Computed values

Formula & Symmetry & System & Theory & Calculated band gap [eV] \\
\hline
Pb5SnS5Te & No. 156 & biaxially strained by -1% in the (0001) plane & HSE03 & 0.18 \\